Computed values

1. thermal ALD of NiSi on Ni/Si-terminated NiSi(010) (axes b < a < c) from Ni(CO)<sub>4</sub>, then Si<sub>3</sub>H<sub>8</sub>, doses: 10 Pa for 2 s then 100 Pa for 10 s, with 5 s purges: a mean-field microkinetic model on rev-vdW-DF2 (worse than guessing on published processes) (remark: this model missed its lab check; growth from the precursor alone may be false; the model has no sink for the precursor's carbon, so any that stays limits growth; saturation is unsure, as dense layers rebuild the surface; unlimited, CVD-like growth from an endless supply of gas, off the film's composition, with solid C favoured; the amount may depend on the film's assumed reach) net Ni gain per ALD cycle at a substrate temperature of 100 °C 63 atoms/nm², net Si gain per ALD cycle at a substrate temperature of 100 °C 130 atoms/nm²